DFT results

* alpha-gallium(III) nitride, cadmium-cadmium pair (Cd_Ga–Cd_Ga), charge -1, spin 1/2, about Cs symmetry, nucleus: Ga with 4 N at 1.89 to 1.95 Å, 1.89 Å from the atom with the most spin, mean of 2 alike: DFT-HSE06 (remark: the isotropic part lacks core polarization) A_iso(⁶⁹Ga) -82.4 MHz, dipolar hyperfine coupling T(⁶⁹Ga) (A∥ = A_iso + 2T) -1.45 MHz